Simulation summary

Compound	Symmetry	Functional	Result
MnReBa2H6	#225	r²SCAN	magnetic moment 0.00 μB per atom
HfAs	#225	r²SCAN	density 10.70 g/cm³; cohesive energy 5.67 eV/atom; states at Fermi level 0.45 per eV per atom